Simulation summary

According to r2SCAN+rVV10, Rb2BaO2 (P-3m1, No. 164) has a volume per atom of 24.2 Å³ per atom.
At the r²SCAN level, ZrMn6Si6 (P6/mmm) shows a volume per atom of 13.0 Å³ per atom.
According to r²SCAN, ZrTaSb (I4/mmm) has a volume per atom of 21.1 Å³ per atom.
At the HSE06 level, Mo3Zn2N (P4132, No. 213) shows a volume per atom of 12.8 Å³ per atom.
At the r2SCAN+rVV10 level, Sr2GaGeN (P21/m, No. 11) shows a volume per atom of 23.0 Å³ per atom.
At the r2SCAN+rVV10 level, Ca10As4O3 (I4/mmm, No. 139) shows a volume per atom of 21.0 Å³ per atom.
According to r²SCAN, Li4Pd3Cu2 (P-1) has a volume per atom of 13.2 Å³ per atom.
According to r²SCAN, ThMg (P4/nmm, No. 129) has a volume per atom of 28.2 Å³ per atom.